DFT results

With DFT (r2SCAN), we obtain for intermetallic ScMg5Cu6 (Cmmm, no. 65) a mean Bader basin volume (Sc) of 11.2 Å³, a mean Bader basin volume (Mg) of 5.9 Å³ and a mean Bader basin volume (Cu) of 24.3 Å³. Calculations on intermetallic Fe7Co (P2/m, no. 10) with DFT (r2SCAN) yield an elastic constant (C46) of -37.2 GPa. Calculations on CaV2O6 (calcium vanadium oxide) (C2/m, no. 12) with DFT (r2SCAN) yield an elastic constant (C44) of 61.3 GPa, an elastic constant (C55) of 43.7 GPa, an elastic constant (C66) of 52.2 GPa, an elastic constant (C15) of -11.4 GPa, an elastic constant (C25) of -18.5 GPa and an elastic constant (C35) of -42.5 GPa. Calculations on TlPaGeO5 (C2/c) with DFT (r2SCAN) yield an energy above hull of 25 meV/atom, a cohesive energy of 5.83 eV/atom, a density of 7.25 g/cm³ and a formation energy with spin-orbit coupling of -2.499 eV/atom.